First-principles data

[r2SCAN+rVV10] GeTe (germanium monotelluride) (space group R-3m, no. 166), neutral vacancy on the tellurium sublattice (VTe), tellurium-rich environment: formation energy without structural relaxation = 2.31 eV
[r2SCAN meta-GGA] Na2SrCd2 (space group I4/mmm, no. 139), neutral vacancy on the strontium sublattice (VSr), strontium-rich environment: formation energy without structural relaxation = 2.09 eV
[r2SCAN meta-GGA] La3CuO6 (space group P2/m, no. 10), neutral vacancy on the lanthanum sublattice (VLa), 2n position, fractional coordinates 0.39, 0.5, 0.72, La-rich chemical potential: formation energy without structural relaxation = 13.90 eV, change in total magnetic moment = 1 μ_B
[r2SCAN+rVV10] tsumoite (bismuth monotelluride), neutral vacancy on the tellurium sublattice (VTe), Wyckoff 2d, x = 1/3, y = 2/3, z = 0.06, tellurium-rich growth: formation energy without structural relaxation = 1.92 eV, change in total magnetic moment = 0.0 μ_B
[r2SCAN+rVV10] GaSe (space group P-6m2), neutral Se vacancy, site 2g at 0 0 0.35, Se-rich: formation energy without structural relaxation = 3.53 eV, change in total magnetic moment = 0.0 μ_B
[r2SCAN+rVV10] ordered MgTe0.25Se0.5S0.25 (space group P-4m2, no. 115), neutral vacancy on the sulfur sublattice (VS), sulfur-rich environment: formation energy without structural relaxation = 5.03 eV, change in total magnetic moment = 0.0 μ_B
[r2SCAN meta-GGA] LaCu2Ge2 (space group I4/mmm, no. 139), neutral vacancy on the lanthanum sublattice (VLa), lanthanum-rich environment: formation energy without structural relaxation = 4.86 eV, change in total magnetic moment = 0.0 μ_B
[r2SCAN+rVV10] ordered Ga0.875Al0.125Sb (space group F-43m, no. 216), neutral vacancy on the aluminum sublattice (VAl), aluminum-rich environment: formation energy without structural relaxation = 2.87 eV
[r2SCAN meta-GGA] α-CoSn3, neutral vacancy on the tin sublattice (VSn), 16g site at (0.17, 0.2, 0.7), under Sn-rich conditions: formation energy without structural relaxation = 1.42 eV, change in total magnetic moment = 0.0 μ_B
[r2SCAN meta-GGA] Pt7Cu (space group Fm-3m, no. 225), neutral vacancy on the platinum sublattice (VPt), Wyckoff position 4a at (0, 0, 0), Pt-rich limit: formation energy without structural relaxation = 1.31 eV, change in total magnetic moment = 0.0 μ_B
[r2SCAN meta-GGA] La2Mg16Ag (space group R3m, no. 160), neutral vacancy on the magnesium sublattice (VMg), 9b site (0.17, 0.83, 0.85), under Mg-rich conditions: formation energy without structural relaxation = 1.22 eV, change in total magnetic moment = 0.0 μ_B
[r2SCAN meta-GGA] CuAl2-type AgIn2, neutral vacancy on the silver sublattice (VAg), silver-rich environment: formation energy without structural relaxation = 0.54 eV, change in total magnetic moment = 0.0 μ_B
[r2SCAN meta-GGA] Ni2B (dinickel boride) (space group I4/mcm, no. 140), neutral vacancy on the boron sublattice (VB), boron-rich environment: formation energy without structural relaxation = 1.42 eV, change in total magnetic moment = 0.0 μ_B
[r2SCAN meta-GGA] Ta3Zn2N (space group P4132), neutral N vacancy, N-rich: formation energy without structural relaxation = 4.06 eV, change in total magnetic moment = 0.0 μ_B
[r2SCAN meta-GGA] Ba2CaC6O6N6 (space group R-3, no. 148), neutral vacancy on the oxygen sublattice (VO), oxygen-rich environment: formation energy without structural relaxation = 5.22 eV, change in total magnetic moment = 0.0 μ_B
[r2SCAN+rVV10] monoclinic molybdenum ditelluride, neutral vacancy on the molybdenum sublattice (VMo), 2e site (0.18, 0.25, 0.49), under Mo-rich conditions: formation energy without structural relaxation = 3.06 eV, change in total magnetic moment = 0.0 μ_B